{"compound": "KBi₂NbO₆", "space_group": "C2/m, no. 12", "method": "HSE06", "calculated smallest direct gap [eV]": 4.359}
{"compound": "C₆Al₂Cl₁₀N₂S₄", "space_group": "P1̄, no. 2", "system": "P = 0.5 GPa", "method": "HSE06+D3(BJ)", "calculated smallest direct gap [eV]": 1.476}
{"compound": "10H-ZnS", "space_group": "P63mc", "system": "+0.75% shear strain between [11-20] and [1-100]", "experiment": "unstrained ZnS (β, F-43m): band gap 3.6 eV (0 K)", "method": "PBEsol", "calculated smallest direct gap [eV]": 2.076}
{"compound": "CuBSSe", "space_group": "Cc, no. 9", "system": "P = 4 GPa", "method": "r2SCAN", "calculated smallest direct gap [eV]": 1.577}
{"compound": "MgHg₃Se₃Te", "space_group": "Amm2, no. 38", "method": "r2SCAN", "remark": "doubtful: the gap is so narrow that the bands may be crossed or inverted", "calculated smallest direct gap [eV]": 0.042}
{"compound": "C₃H₃BrN₂O₃", "space_group": "P2₁/m, no. 11", "method": "CAM-B3LYP", "calculated smallest direct gap [eV]": 7.298}
{"compound": "Cs2PdF6", "space_group": "Fm-3m", "system": "on the lattice of Fr2PdF6", "method": "PBEsol", "calculated smallest direct gap [eV]": 2.346}
{"compound": "In₂Ga₂SSe₃", "space_group": "Pm, no. 6", "system": "(001)-plane biaxial strain: -3.6%, cell clamped out of plane", "method": "N12-SX", "calculated smallest direct gap [eV]": 2.243}
{"compound": "CFN", "space_group": "I4mm, no. 107", "system": "P = 4 GPa", "method": "TASK", "calculated smallest direct gap [eV]": 8.413}
{"compound": "RbCdInI₄Br₂", "space_group": "C2, no. 5", "system": "+1.5% biaxial strain parallel to (001)", "method": "vdW-DF2", "remark": "doubtful: it relaxed to a cell whose proportions differ from the given one's by over 8%", "calculated smallest direct gap [eV]": 1.221}
{"compound": "Zn₃S₂Se", "space_group": "P6₃mc, no. 186", "method": "PBEsol", "calculated smallest direct gap [eV]": 1.557}
{"compound": "KLiCrO₄", "space_group": "I4̄, no. 82", "system": "-1% biaxial strain parallel to (001)", "method": "r2SCAN+rVV10", "calculated smallest direct gap [eV]": 3.395}